crystal & space group & case & functional & remark & result \\
\hline
orthorhombic PtPdSi$_{2}$ & Pmc2$_{1}$, #26 & - & DFT-LDA & - & density of states within about 0.4 eV of the Fermi level 0.261 states/eV per atom \\
Nb$_{4}$C$_{3}$Si MAX phase & - & - & DFT (PBEsol) & doubtful & density of states within about 0.4 eV of the Fermi level 0.408 states/eV per atom \\
monoclinic Fe$_{3}$Pt$_{3}$PdNi$_{5}$ & Pm, #6 & +1% uniaxial strain parallel to [100] & r2SCAN meta-GGA & - & density of states within about 0.4 eV of the Fermi level 0.647 states/eV per atom; spin polarisation near the Fermi level -53.98 %; largest spin moment on one atom 3.381 μB \\
trigonal AuCu$_{5}$Sn$_{6}$ & P$\bar{3}$m1, #164 & under 4 GPa & r2SCAN meta-GGA & - & density of states within about 0.4 eV of the Fermi level 0.292 states/eV per atom \\
NiAu & P4/mmm & spins alternating (001) planes & r2SCAN+rVV10 & doubtful & density of states within about 0.4 eV of the Fermi level 1.075 states/eV per atom \\
monoclinic Ti$_{8}$Si$_{5}$Ge$_{3}$ & Pm, #6 & +2% biaxial strain in (001), no Poisson relaxation & DFT (PBE) & - & density of states within about 0.4 eV of the Fermi level 0.613 states/eV per atom \\
hP12-tungsten diboride & - & - & DFT (PBEsol) & - & density of states within about 0.4 eV of the Fermi level 0.269 states/eV per atom \\
trigonal Ti$_{3}$Ta$_{3}$Al$_{2}$C$_{4}$ & P$\bar{3}$m1, #164 & - & DFT (PBEsol) & - & density of states within about 0.4 eV of the Fermi level 0.292 states/eV per atom \\
monoclinic W$_{2}$Mo$_{5}$CrN$_{8}$ & Pm, #6 & - & DFT (PBE) & - & density of states within about 0.4 eV of the Fermi level 0.435 states/eV per atom \\
cubic MnTi$_{2}$O$_{4}$ & - & +0.5% uniaxial strain parallel to [110] & DFT (PBEsol) & - & density of states within about 0.4 eV of the Fermi level 0.533 states/eV per atom; spin polarisation near the Fermi level -31.36 %; largest spin moment on one atom 3.595 μB; energy relative to the unstrained cell 0.115 meV/atom; uniaxial stress, positive in tension 0.698 GPa \\
orthorhombic Ti$_{8}$CN$_{3}$ & C222, #21 & - & DFT-LDA & - & density of states within about 0.4 eV of the Fermi level 0.513 states/eV per atom \\
trigonal NbWMo$_{2}$Se$_{8}$ & P3m1, #156 & under 6 GPa & PBE+D3(BJ) & - & density of states within about 0.4 eV of the Fermi level 0.215 states/eV per atom \\
tetragonal ZnCdPbO$_{3}$ & P4mm, #99 & using the ZnCdSnO$_{3}$ cell parameters & rev-vdW-DF2 & - & density of states within about 0.4 eV of the Fermi level 0.085 states/eV per atom \\
CdCu3S4 & P3m1 & - & PBE+D3 & - & density of states within about 0.4 eV of the Fermi level 0.674 states/eV per atom \\
orthorhombic MoReS$_{2}$Te$_{2}$ & Imm2, #44 & (001) plane strained biaxially by +3% & vdW-DF-C09 & - & density of states within about 0.4 eV of the Fermi level 0.413 states/eV per atom \\
eta′-Cu$_{6}$Sn$_{5}$ & - & +2% biaxial strain in (001), no Poisson relaxation & DFT-LDA & - & density of states within about 0.4 eV of the Fermi level 0.346 states/eV per atom \\